Formula, Symmetry, System, Functional, Remark, Result, experiment
tetragonal Ti2CaSrO6(100) surface, I-42m, 8.1 Å film, HSE06, -, ionization energy 7.16 eV, -
tetragonal Pb2TeS, P4/mmm, -, PBE, -, density 7.533 g/cm³; mean distance to the nearest neighbour 3.161 Å; mean distance from S to its 6 nearest neighbours 3.163 Å; mean distance from Te to its 6 nearest neighbours 3.163 Å, -
hexagonal BP (boron phosphide), P6_3/mmc, "sheet, 1 layer", rev-vdW-DF2, -, electron affinity 4.33 eV, -
hexagonal NbS2 (niobium disulfide), P6_3mc, "sheet, 4 layers", LDA (VWN), -, density of states within about 0.2 eV of the Fermi level 0.569 states/eV per atom, -
tetragonal In2PAs, P-4m2, -, PBEsol, -, lattice constant a 4.229 Å; lattice constant c 5.987 Å; density 5.203 g/cm³; mean distance to the nearest neighbour 2.577 Å; mean distance from In to its 4 nearest neighbours 2.591 Å, -
WMoTe4, -, sheet, PBEsol, -, ionization energy 4.84 eV, -
triclinic SnTiSiO6, P1, -, rigid-ion Morse (force field), -, shear modulus (Hill average) 33.99 GPa; Young's modulus (Hill average) 85.52 GPa; highest zone-centre vibration of the computed cell 969.3 cm⁻¹; Poisson's ratio (Hill average) 0.258; longitudinal speed of sound in a polycrystal 5.440 km/s; transverse speed of sound in a polycrystal 3.106 km/s, -
monoclinic CuAl2, P2/m, -, PBEsol, -, shortest distance between two atoms 2.577 Å, -
rhombohedral PbSiC2(11-20) surface, R3m, 6.8 Å film, PBEsol, -, electron affinity 3.76 eV, -
TaWN2, Pmn21, "(100) surface, 7.6 Å film", r²SCAN, -, work function 3.68 eV, -
trigonal ZnMgO2, P3m1, "Sn replacing Zn (site 2 of 3), 1 in 9", HSE06@PBE, -, theoretical widest gap near the Fermi level 2.096 eV; theoretical gap between filled and empty levels 2.096 eV, Mg0.5Zn0.5O (alloy): band gap = 4.5 eV (film)
Ga2Ta3, P4/mbm, "(100) surface, 6.8 Å film", RPBE, doubtful: it includes the strain energy of another functional's geometry, surface energy 2.37 J/m², -